DFT results

Rb2Pt4Pb3 (Fmmm) / r2SCAN+rVV10 / theoretical band gap 0.0 eV
rock-salt GaN (Fm-3m) / r2SCAN+rVV10 / theoretical band gap 1.2 eV [expt.: GaN (P63mc): band gap = 3.45 eV (298 K, direct)]
B2 RbBr / r2SCAN0 / theoretical band gap 6.4 eV [expt.: RbBr (rocksalt, Fm-3m): band gap = 7.4 eV]
Sr2LaInSe4 (Cmmm) / HSE06 / theoretical band gap 1.4 eV
Li2Fe2MoO5 (Cm) / r2SCAN+U / theoretical band gap 0.0 eV
BaScS2Cl (Pnma) / HSE06 / theoretical band gap 2.0 eV
double perovskite Sr2YSbO6 / HSE06 / theoretical band gap 5.8 eV
double perovskite Ba2AgIO6 / r2SCAN+rVV10 / theoretical band gap 0.6 eV
SrMg2N2 (P-3m1) / PBE / theoretical band gap 1.7 eV
KMgBe3F9 (P63) / r2SCAN0 / theoretical band gap 11.0 eV
PbCO3 (Pmmn) / HSE06 / theoretical band gap 4.9 eV [expt.: PbCO3 (Pnma): band gap = 4.4 eV]
Ba3PbS (R-3) / PBE / theoretical band gap 0.0 eV
γ-CsSnBr3 / PBE / theoretical band gap 1.0 eV
CsBiHf2O6 (R3m) / HSE06 / theoretical band gap 4.8 eV
FeTa2VO8 (Imm2) / r2SCAN+U / theoretical band gap 1.0 eV
EuSO4·H2O (P1) / r2SCAN / theoretical band gap 1.2 eV